Simulation summary

Within r2SCAN, B trapped at a vacancy of Zr in ZrN [Fm-3m] (B next to 3 N) is found to have a Bader charge on B of 2.08 e and a B Bader volume of 2.7 Å3. Within r2SCAN, B bound to the Al vacancy in PtAl2 [Fm-3m] (B adjacent to 3 Pt and 3 Al) is found to have a Bader charge on B of 0.12 e and a B Bader volume of 10.7 Å3. Within r2SCAN, the vacancy-Mg pair (VN–MgB) in zinc-blende BN (charge state -2) (remark: the ground state's spin is unsure) is found to have a q_Bader(B) averaged over 4 atoms 2.7 Å from the defect center of 2.20 e and a q_Bader(N) for one atom 3.0 Å from the defect center of -2.23 e. Within r2SCAN, amorphous Ni60Nb40 with one added B atom (relaxed from the largest voids, site-averaged) (remark: a learned potential made the glass) is found to have a Q_B(B), relaxed site of -0.84 e, a Bader volume of B at rest of 9.3 Å3, a local magnetic moment of B in the relaxed position of 0 μ_B and a distance from B to its nearest neighbor at rest of 2.01 Å. Interstitial B (B_i) in Ni2Al3 [P-3m1] (ground-state site, kick-out geometry with B on the Ni site, B neighbors: 8 Al and 3 Ni, matrix Ni shifted off-lattice) was studied in r2SCAN, where its Bader charge on B equals -2.16 e and its B Bader volume equals 19.1 Å3. B on W's site in amorphous W39Si23N38 (mean over sites) was studied in r2SCAN (remark: a learned potential made the glass), where its Bader charge of B equals 0.10 e, its Bader volume of B equals 8.8 Å3, its μ(B) equals 0 μ_B and its d_min(B–X), X = any neighbouring atom equals 1.50 Å. Within r²SCAN on r²SCAN+rVV10 geometries, a B atom (bonded to 3 F, and to O of the surface) of intact adsorbed BF3 on clean MgO(100) (adsorption density 0.71 nm⁻²) is found to have a net Bader charge of the boron atom in the ground state of 2.44 e, a Bader charge on core-ionised B, counting the hole's positive charge of 2.25 e and a number of electrons gained by the adsorbate on core-hole formation from Bader analysis, which overestimates the charge transfer of 0.50. Cleavage through a sheet of interstitial B in the (0001) plane of Co [P63/mmc] (4.78 B per nm² or 1 per 4 primitive cells of the plane, neutral cell, cut between atomic planes 1.98 Å apart, with B in the crystal before cleaving) was studied in PBEsol, where its Bader charge on B equals -0.19 e, its d_min(B-Co) equals 1.879 Å, its B magnetic moment equals 0.09 μ_B and its dilation normal to the plane of the sheet equals 0.26 Å. an extra B atom in amorphous Ti42Si8N50 (relaxed from the largest voids, mean over sites) was studied in r2SCAN (remark: a learned potential made the glass), where its Q_B(B), relaxed site equals 0.78 e, its Bader volume of B at rest equals 7.2 Å3, its local magnetic moment of B in the relaxed position equals 0 μ_B and its distance from B to its nearest neighbor at rest equals 1.47 Å.